LuGaO3 [R3m] | PBEsol | calculated VBM–CBM gap 1.33 eV
LiCaGe [P6_3/mmc], on the lattice of CaZnGe | BEEF-vdW | electronic density of states near the Fermi level (within about 0.2 eV) 0.944 states/eV per atom
CuPt3Co3 [Cm] | optB88-vdW | electronic density of states near the Fermi level (within about 0.2 eV) 1.033 states/eV per atom | degree of spin polarisation around EF -63.76 % | maximum site-projected spin moment 1.818 Bohr magnetons
Na3Ba3Sb2Bi [P-62m] | HSE06 | me* 0.15 m_0